Calculations on barium magnesium sulfide (BaMgS2) [P4/mmm] with r²SCAN (remark: doubtful: it includes the strain energy of another functional's geometry) yield a ΔE_mix vs. Fm-3m MgS and Fm-3m BaS of 394.8 meV/atom.